Calculated properties

A H–Mg defect pair (H_i–Mg_Zr) in monoclinic ZrO2 (charge 0, spin 1/2, about C1 symmetry, nucleus: Mg with 6 O at 2.05 to 2.35 Å and 1 H at 2.12 Å, part of the defect, 2.56 Å from the atom with the most spin) was studied in PBEsol on HSE06 geometries (remark: this charge is never the stable one; the isotropic part lacks core polarization), where its isotropic ²⁵Mg hyperfine coupling a equals 1.27 MHz and its axial ²⁵Mg hyperfine coupling b (A∥ = a + 2b) equals -0.19 MHz.
Mg substituting for Si (Mg_Si) in 3C-SiC in F-43m, cubic (3C polytype, charge -1, spin 1/2, about C3v symmetry, nucleus: Mg with 4 C at 2.06 to 2.20 Å, part of the defect, 2.2 Å from the atom with the most spin) was studied in HSE06 (remark: the isotropic part lacks core polarization), where its isotropic ²⁵Mg hyperfine coupling a equals 6.66 MHz and its axial ²⁵Mg hyperfine coupling b (A∥ = a + 2b) equals -3.30 MHz.
Within PBEsol on HSE06 geometries, a vacancy–N defect pair (V_Mg–N_O) in MgO in Fm-3m, cubic (charge 0, spin 1/2, about Cs symmetry, nucleus: Mg with 5 O at 1.96 to 2.14 Å and 1 N at 2.10 Å, 2.1 Å from the atom with the most spin) (remark: this charge is never the stable one; the isotropic part lacks core polarization) is found to have an isotropic ²⁵Mg hyperfine coupling a of 2.67 MHz and an axial ²⁵Mg hyperfine coupling b (A∥ = a + 2b) of -1.17 MHz.
Within DD-PBE0 on HSE06 geometries, Al on Ga's site next to Mg on Ga's site in β-Ga2O3 in C2/m (charge +1, spin 1, on the Ga site with 6 O at a mean 2.00 Å and the Ga site with 6 O at a mean 2.00 Å, about C1 symmetry, nucleus: Mg with 6 O at 1.96 to 2.16 Å, part of the defect, 2.14 Å from the atom with the most spin) (remark: the isotropic part lacks core polarization) is found to have an isotropic ²⁵Mg hyperfine coupling a of 1.91 MHz and an axial ²⁵Mg hyperfine coupling b (A∥ = a + 2b) of 0.14 MHz.
A S–Mg defect pair (S_O–Mg_Si) in low quartz (SiO2) (charge +1, spin 1/2, about C1 symmetry, nucleus: Mg with 4 O at 1.84 to 2.16 Å, part of the defect, 3.45 Å from the atom with the most spin) was studied in DD-PBE0 on HSE06 geometries (remark: this charge is never the stable one; the isotropic part lacks core polarization), where its isotropic ²⁵Mg hyperfine coupling a equals 0.68 MHz and its axial ²⁵Mg hyperfine coupling b (A∥ = a + 2b) equals -0.12 MHz.